Calculations on a (100)-oriented surface of PtNiSi2 (No. 31) (film 3.5 angstroms in thickness) with DFT (PBEsol) yield a mean nearest-neighbour distance of 2.242 Å, a distance between the top and bottom atomic planes of the slab of 1.805 Å and a smallest interatomic separation of 2.197 Å.

With PBEsol+D3(BJ), we obtain for a (111)-oriented surface of antifluorite Be2B (film 10.6 angstroms in thickness) (remark: doubtful: it includes the strain energy of another functional's geometry) a surface energy σ of 2.51 J/m^2.

Calculations on a (100)-oriented surface of ScCu3 (No. 139) (film 7.9 angstroms in thickness) with DFT (PBE) yield a surface energy σ of 1.33 J/m^2.

With HSE03, we obtain for a (11-20)-oriented surface of ordered Ga0.2Al0.8P (No. 160) (film 7.7 angstroms in thickness) a calculated Eg of 1.85 eV.

With DFT (r2SCAN), we obtain for a (11-20)-oriented surface of B2NP (No. 160) (film 8.7 angstroms in thickness) a surface energy σ of 0.46 J/m^2.

With DFT (PBE), we obtain for a neutral N vacancy (site 4 of 6) in Sc3In2AlN6 (P3m1) (36-atom cell) an average outward breathing displacement of the defect's nearest neighbours of 0.125 Å and a maximum displacement of a host atom from its unrelaxed position of 0.201 Å.

Calculations on ordered Zn0.75Cd0.25Se0.5S0.5 (No. 6) with PET-OMat-S (machine-learned potential) yield an E_f of -0.71 eV/atom.

With PET-MAD-S 1.6 (machine-learned potential), we obtain for a (100)-oriented surface of BaIn4 (No. 139) (film 9.9 angstroms in thickness) a surface energy σ of 0.58 J/m^2.